formula & symmetry & system & functional & remark & result & observed \\
\hline
monoclinic Sc2OIBr & No. 12 & - & r2SCAN+D3(BJ) & - & density 4.411 g/cm³; mean distance to the nearest neighbour 2.371 Å; lattice constant a 19.77 Å; lattice constant b 3.734 Å; lattice constant c 6.397 Å; β of the conventional cell 94.34 ° & - \\
infinite-layer CuCaO2 & - & - & DFT (r2SCAN) & - & volume 12 Å³/atom & - \\
rhombohedral Na2LiAu3C6 (sodium lithium gold carbide) & No. 155 & - & DFT (PBEsol) & doubtful: two programs disagree under PBEsol & reflectance at 589 nm 21.42 %; extinction coefficient at 589 nm 0.059 & - \\
NbCr6Ge6 & P6/mmm & - & PET-OMat-S (machine-learned potential) & without LO-TO splitting & highest zone-center phonon frequency 342 cm-1 & - \\
SrCa3Ag4 & P3m1 & - & PET-OMat-S (machine-learned potential) & - & volume 33 Å³/atom & - \\
Ga2Al4P5As & P3m1 & - & TASK & - & mean electron effective mass 0.34 m_e & - \\
monoclinic Ta-Pd-Au compound Ta4Pd3Au & No. 6 & - & DFT (r2SCAN) & - & volume 17 Å³/atom & - \\
Pt4NiCu5 & P4/mmm & on the lattice of Pt4AuCu5 & OFR2 & - & net magnetic moment 0.1 μB/atom & - \\
rhombohedral KSbSeTe & No. 160 & - & hybrid DFT (HSE06) & - & density 4.725 g/cm³; mean distance to the nearest neighbour 3.047 Å; lattice constant a 4.317 Å; lattice constant c 24.00 Å; mean distance from the Sb site to its 6 nearest neighbours 2.984 Å & - \\
GaNb2C MAX phase & No. 194 & - & DFT (r2SCAN) & - & lattice constant a 3.139 Å; lattice constant c 13.53 Å; density 7.693 g/cm³; mean distance to the nearest neighbour 2.344 Å & a = 3.131 Å (Cr2AlC type), density = 7.73 g/cm³ \\
orthorhombic SnCdAg2Se2Te2 & No. 39 & - & PET-OMat-S (machine-learned potential) & - & bulk modulus 37 GPa & - \\
rhombohedral SrSnF6 (strontium tin fluoride) & No. 148 & - & PET-MAD-S 1.6 (machine-learned potential) & doubtful: it relaxed to a cell whose proportions differ from the given one's by over 8% & volume 18 Å³/atom & - \\
tetragonal Ta-Cu compound Ta3Cu2 & No. 139 & - & hybrid DFT (HSE06) & - & calculated band gap 0.0 eV & - \\
cubic Cu3As (copper arsenide) & No. 221 & - & evGW0@PBEsol & - & calculated band gap 1.3 eV & - \\
SnGeSi4 & P3m1 & - & DFT (r2SCAN) & - & calculated smallest direct gap 0.449 eV & - \\
trigonal InAl5P2As4 & No. 156 & - & SCAN & - & mean electron effective mass 0.33 m_e & - \\